Computed values

| Formula | Symmetry | Method | Energy of formation [eV per atom] |
|---|---|---|---|
| CrMnAs2 | Pmc21 | PBE | -0.20 |